First-principles data

When LiIrTl₂H₆ (P3̄m1, No. 164) is calculated with DFT-r2SCAN, the volume per atom is 13 A^3/atom.

When Mo2Br8Cl (C2/m) is calculated with DFT-HSE06, the calculated Eg (direct) is 0.39 eV.

We ran r2SCAN+rVV10 on ordered Cs₀.₅Rb₀.₅CdSb (P3̄m1, No. 164) and found that its G-modulus is 16.6 GPa, its Young's modulus E is 40.8 GPa, its Poisson ratio (ν) is 0.23, its calculated density is 5.00 g/cc, its K is 21.4 GPa and its universal anisotropy factor AU is 1.0.

We ran r2SCAN shifted to the HSE06 gap on CuTeF₆ (P1̄, No. 2) and found that its photon energy hν at the 1 per micron onset of direct absorption is 2.99 eV, its calculated absorption onset relative to the band gap is 0.33 eV, its photon energy hν at the 10 per micron onset of direct absorption is 3.03 eV, its coefficient of direct absorption for 589 nm light is 0.00 per μm and its ideal solar conversion efficiency of a 0.5 micron thick PV cell without phonon-assisted absorption is 4.1 %.

When HfNbMo₂ (P4/mmm, No. 123) is calculated with DFT-r2SCAN, the Nb quadrupolar coupling magnitude is 1.23 MHz, the highest-frequency Nb NQR line is 0.206 MHz, the EFG tensor eigenvalue Vzz for Mo is 0.59 ×10²¹ V/m², the molybdenum electric field gradient (EFG) asymmetry parameter is 0.00, the Mo quadrupolar coupling magnitude is 0.315 MHz and the highest-frequency Mo NQR line is 0.094 MHz.

We ran DFT-r2SCAN on AgCu2Se3 (Cc) and found that its PDOS(EF) of silver 4d orbitals per eV per atom of Ag is 0.31, its PDOS(EF) of copper 3d orbitals per eV per atom of Cu is 0.58 and its PDOS(EF) of selenium 4p orbitals per eV per atom of Se is 1.07.

We ran r2SCAN+rVV10 on Cs₄Re₆S₁₃ (C2/c, No. 15) and found that its mean Bader effective charge QB of Cs is 0.82 e, its mean Bader effective charge QB of Re is 0.99 e and its mean Bader effective charge QB of S is -0.71 e.

When V₂CrMn (P4/mmm, No. 123) is calculated with DFT-r2SCAN, the interband ε2 at 3 eV is 33 and the interband ε2 at 5 eV is 11.

We ran DFT-r2SCAN on Hf2Zn3Ga (Pmm2) and found that its reflectivity (450 nm) is 43 %, its reflectivity (550 nm) is 48 %, its reflectivity (633 nm) is 49 % and its reflectivity (650 nm) is 49 %.

When NbVRh6 (P4/mmm) is calculated with DFT-r2SCAN, the V quadrupolar coupling magnitude is 0.203 MHz and the highest-frequency V NQR line is 0.043 MHz.

We ran DFT-r2SCAN on HfPtGa (P6̄2c, No. 190) and found that its ⟨V_Bader⟩(Hf) is 13.3 Å3, its ⟨V_Bader⟩(Pt) is 23.6 Å3 and its ⟨V_Bader⟩(Ga) is 14.7 Å3.

We ran DFT-r2SCAN on BaCaZn₁₇ (R3m, No. 160) and found that its n(Ba 5p) per atom summed over filled states is 6.0, its barium 5p band centre (filled states only, Fermi level at zero) is -13.05 eV, its n(Zn 3d) per atom summed over filled states is 10 and its zinc 3d band centre (filled states only, Fermi level at zero) is -7.61 eV.